Computed values

Within DFT-HSE06, the (100) surface of Hf2Au3 in P4/nmm (3.5 Å film) is found to have an average DOS within approximately ±0.2 eV of the Fermi level of 0.618 states/eV per atom.
YFe2Ge2 in I4/mmm, no. 139 was studied in TM, where its average DOS within approximately ±0.2 eV of the Fermi level equals 0.694 states/eV per atom, its DOS spin polarization near EF equals -45.80 % and its maximum local spin moment equals 0.847 Bohr magnetons.
A sheet of TaSnSe4 in C2/m (2 layers) was studied in TASK, where its average DOS within approximately ±0.2 eV of the Fermi level equals 0.387 states/eV per atom.
The (311) surface of IrSn2 in Fm-3m (9.6 Å film) was studied in r2SCAN+SOC, where its average DOS within approximately ±0.2 eV of the Fermi level equals 0.559 states/eV per atom.
Ti3Pt5 in P4/mmm, no. 123 was studied in DFT-HSE06, where its average DOS within approximately ±0.2 eV of the Fermi level equals 0.320 states/eV per atom.
the Ni2B(001) surface in Pnma, no. 62 (6.2 Å slab) was studied in DFT-r2SCAN, where its average DOS within approximately ±0.2 eV of the Fermi level equals 0.530 states/eV per atom.
the hcp Ba(10-10) surface (15.0 Å slab) was studied in DFT-PBEsol, where its average DOS within approximately ±0.2 eV of the Fermi level equals 1.794 states/eV per atom.
the LaRhGa3(100) surface in I4mm, no. 107 (6.4 Å slab) was studied in r2SCAN+SOC, where its average DOS within approximately ±0.2 eV of the Fermi level equals 0.665 states/eV per atom.